[Cr(C2HO4)(H2O)4]²⁺ complex in water, octahedral, quartet, ligand bound by 2 carboxyl O, protonated at carboxyl O; ligand, in any protonation state: oxalate / ωB97M-V/SMD//B3LYP-D4 with no outer waters / lowest chromium–carboxyl oxygen Wiberg bond order 0.36 / highest Wiberg bond index for coordination of the ligand's carboxyl oxygen to chromium 0.46 / min. Cr–O(aqua) Wiberg bond order (WBO) 0.33 / highest Wiberg bond index (WBI) between Cr and a coordinated water molecule 0.36